DFT results

[DFT-r2SCAN] NbSnS3Se [Ima2]: density of states N(E) averaged over approximately E_F ± 0.4 eV = 0.347 states/eV per atom
[optB88-vdW] WN [I41md]: density of states N(E) averaged over approximately E_F ± 0.4 eV = 0.419 states/eV per atom
[DFT-r2SCAN] Al4GaAg3Sr2 [P-4m2], point defect Zr_Sr, 25% Zr doping: density of states N(E) averaged over approximately E_F ± 0.4 eV = 0.399 states/eV per atom
[optB88-vdW] Cr4MnTi3 [Im-3m]: density of states N(E) averaged over approximately E_F ± 0.4 eV = 1.366 states/eV per atom
[DFT-HSE06] Ga3Pd4Ca2Si [P-4m2]: density of states N(E) averaged over approximately E_F ± 0.4 eV = 0.342 states/eV per atom
[OFR2] CoZr3Hf3Sb2 [P-62m], point defect V_Sb⁰, 27-site supercell: density of states N(E) averaged over approximately E_F ± 0.4 eV = 0.959 states/eV per atom
[SCAN+rVV10] In6YCa [P4/mmm]: density of states N(E) averaged over approximately E_F ± 0.4 eV = 0.432 states/eV per atom
[DFT-HSE06] Ir5TiMg2B2 [P4/mbm], point defect Zr_Ti, 1-in-4 replacement (remark: doubtful): density of states N(E) averaged over approximately E_F ± 0.4 eV = 0.170 states/eV per atom
[N12] GaMnGe [P4/nmm], point defect Bi_Ge, 1-in-8 replacement: density of states N(E) averaged over approximately E_F ± 0.4 eV = 0.616 states/eV per atom, spin polarisation near the Fermi level = -41.28 %, total spin moment per cell = 12.24 Bohr magnetons, highest spin moment of any atom = 1.823 Bohr magnetons
[r2SCAN+D3(BJ)-ATM] Ag5Te2Se [C2/c]: density of states N(E) averaged over approximately E_F ± 0.4 eV = 0.353 states/eV per atom
[DFT-PBEsol] Mo2AsS2 [P-1], point defect V_As⁰, 30-site supercell: density of states N(E) averaged over approximately E_F ± 0.4 eV = 0.364 states/eV per atom
[HISS] WNbTa2C3 [R3m], point defect W_Ta⁰ (3-fold site), 28-site supercell: density of states N(E) averaged over approximately E_F ± 0.4 eV = 0.301 states/eV per atom